First-principles data

We ran GW (G0W0 from LDA) on tetragonal AgScF$_4$ (silver scandium fluoride) (#123) and found that its calculated band gap is 5.24 eV. We ran PET-OMat-S (machine-learned potential) on orthorhombic PbHgSeTe (#25) and found that its formation energy is -0.22 eV/atom. When orthorhombic Si$_2$GeO$_6$ (#21) is calculated with r²SCAN, the calculated band gap is 5.36 eV. When monoclinic In-Ga-Pb compound In$_{10}$GaPb (#5) is calculated with AM05, the volume is 26.0 Å³/atom. We ran MACE-MPA-0+D3(BJ) (machine-learned potential) on trigonal ordered Hg$_{0.125}$Cd$_{0.875}$S$_{0.75}$Te$_{0.25}$ (#156) and found that its volume is 27.7 Å³/atom. We ran PBEsol on orthorhombic Na$_2$NiO$_2$ (sodium nickel oxide) (#71) (uniaxial [100] strain of +2%) and found that its calculated band gap is 0.54 eV. We ran PBEsol on trigonal Al$_2$PBi (#156) (+1.6% isotropic strain within the (11$\bar{2}$0) plane) and found that its calculated band gap is 0.00 eV. When rhombohedral Co-Ni-Al compound CoNi$_3$Al$_4$ (#146) is calculated with BLYP, the calculated band gap is 0.00 eV. When monoclinic GaAlNP (#8) (-1% isotropic strain within the (010) plane) is calculated with PET-MAD-S 1.6 (machine-learned potential), the energy relative to the unstrained cell is 2.268 meV/atom and the mean in-plane stress, positive in tension is -2.448 GPa. When Al2B2N2AsP (P-6m2) (+2.4% shear strain between [11-20] and [0001]) is calculated with PBE+D3(BJ), the lowest optical phonon at the zone centre (negative if imaginary) is -101.2 cm⁻¹. When monoclinic Sn$_5$Ge$_5$Si$_2$ (#8) (sheared by +3.6% between the [100] and [010] axes) is calculated with PBE, the density of states within about 0.4 eV of the Fermi level is 0.113 states/eV per atom, the energy relative to the unstrained cell is 4.150 meV/atom and the shear stress is 1.301 GPa. We ran MACE-MPA-0 (machine-learned potential) on rhombohedral CoZnTe$_2$ (cobalt zinc telluride) (#160) (uniaxial [1$\bar{1}$00] strain of -3%) and found that its energy relative to the unstrained cell is 3.221 meV/atom and its uniaxial stress, positive in tension is -1.275 GPa.